{"compound": "La2Ir4GeP3", "space_group": "P-4m2", "method": "r2SCAN", "formation energy [eV/atom]": -1.03}
{"compound": "KCoUN3", "space_group": "P21/m", "method": "r2SCAN", "formation energy [eV/atom]": -0.78}
{"compound": "ThUO4", "space_group": "R-3m", "method": "r2SCAN+U", "formation energy [eV/atom]": -3.98}
{"compound": "CsRb2TlCl4", "space_group": "P2/m", "method": "r2SCAN+rVV10", "formation energy [eV/atom]": -2.00}
{"compound": "HgGaCl4", "space_group": "P-1", "method": "r2SCAN+rVV10", "formation energy [eV/atom]": -1.19}
{"compound": "RbCuMnS2", "space_group": "I-4m2", "method": "r2SCAN", "formation energy [eV/atom]": -1.04}
{"compound": "Li2PuN2", "space_group": "P-3m1", "method": "r2SCAN", "formation energy [eV/atom]": -1.06}
{"compound": "SrCa2In2Ge", "space_group": "Cmcm", "method": "r2SCAN", "formation energy [eV/atom]": -0.61}
{"compound": "YSiBO5", "space_group": "P31", "method": "r2SCAN", "formation energy [eV/atom]": -3.23}
{"compound": "Tl2Fe2Cl7", "space_group": "Cm", "method": "r2SCAN+U+rVV10", "formation energy [eV/atom]": -1.08}
{"compound": "La2Au4Zn5", "space_group": "Fmmm", "method": "r2SCAN", "formation energy [eV/atom]": -0.57}
{"compound": "NiPd2Au", "space_group": "R-3m", "method": "r2SCAN", "formation energy [eV/atom]": -0.02}